At the DFT (PBEsol) level, the titanium nickel silicide TiNiSi in P4/nmm shows a density of states N(E) averaged over approximately EF ± 0.2 eV of 0.544 states/eV per atom.

According to DFT (PBEsol), intermetallic YPtZn in I4mm has a density of states N(E) averaged over approximately EF ± 0.2 eV of 0.446 states/eV per atom, an avg. Fermi velocity vF of 5.252 10⁵ m/s, a modulus of rigidity (Hill average) of 29.59 GPa, an isotropic Young's modulus in the Voigt–Reuss–Hill (VRH) scheme of 81.64 GPa, an elastic modulus C11 of 135.4 GPa and an elastic modulus C12 of 94.42 GPa.

At the optB88-vdW level, ordered W₀.₅Mo₀.₅Si₂ in Cmmm (remark: doubtful) shows a density of states N(E) averaged over approximately EF ± 0.2 eV of 0.085 states/eV per atom.

According to r2SCAN meta-GGA, the (11-20) surface plane of intermetallic Ag₂PdSn in P3m1 (6.1 Å thick film) (remark: doubtful) has a density of states N(E) averaged over approximately EF ± 0.2 eV of 0.446 states/eV per atom.